{"formula": "D022 NbAl₃", "case": "Sb replacing Al (site 1 of 2), 1 in 27", "xc": "PET-OMAD-S (machine-learned potential)", "substitution energy [eV]": 1.55}
{"formula": "In₈GaSn₆", "sg": "R-3, #148", "case": "Mg replacing In (13-fold site), 1 in 16", "xc": "r²SCAN", "remark": "doubtful: it includes the strain energy of another functional's geometry", "substitution energy [eV]": -0.17}
{"formula": "Nb8Au", "sg": "I4/mmm", "case": "(101) surface, 12.7 Å film", "xc": "r2SCAN+SOC", "remark": "doubtful: it includes the strain energy of another functional's geometry", "E_surf [J m⁻²]": 2.50}
{"formula": "ScPt2Zn", "sg": "I4/mmm", "case": "neutral Pt-on-Sc antisite, 32-atom cell", "xc": "r²SCAN", "mean outward displacement of first-shell atoms from the defect site [angstrom]": -0.036, "max. displacement of host atoms [angstrom]": 0.118}
{"formula": "As₉Se₂S₄", "sg": "P-1, #2", "xc": "HSE06+D3(BJ)", "remark": "doubtful: it includes the strain energy of another functional's geometry", "ΔH_mix relative to As₃Se₂ (R-3m) and As₃S₂ (R-3m) [meV atom⁻¹]": 1.649}
{"formula": "CoCuIn₂", "sg": "P4/mmm, #123", "xc": "r²SCAN", "cell length a [angstrom]": 3.208, "lattice constant c [angstrom]": 6.158}
{"formula": "Y₂Pd₆PS₇", "sg": "I222, #23", "case": "middle pair", "xc": "HSE", "remark": "doubtful: it includes the strain energy of another functional's geometry", "pair interaction energy (negative = attractive) [eV]": 0.112}
{"formula": "calcite-type FeBO3", "sg": "R-3c", "case": "neutral O interstitial, 40-atom cell", "xc": "GGA-PBEsol", "computed max. energy gap near EF [eV]": 0.592, "computed electronic gap between occupied and empty levels [eV]": 0.592}
{"formula": "Ag8Cu", "sg": "P-1", "case": "(001) surface, 18.3 Å film", "xc": "r²SCAN", "electronic density of states near the Fermi level (within about 0.2 eV) [states/eV per atom]": 0.269}
{"formula": "V₂AgO₆", "sg": "P-1, #2", "xc": "HSE", "remark": "doubtful", "computed max. energy gap near EF [eV]": 1.852}
{"formula": "Bi₂OS₂", "sg": "P4/nmm, #129", "xc": "MACE-MPA-0+D3(BJ) (machine-learned potential)", "average volume per atom [Å^3/atom]": 21.5}
{"formula": "MgCoO₃", "sg": "R-3, #148", "case": "F replacing O, 1 in 24", "xc": "vdW-DF-C09", "total spin moment ms of the cell [μ_B]": 7, "largest atomic spin magnetic moment [μ_B]": 0.712}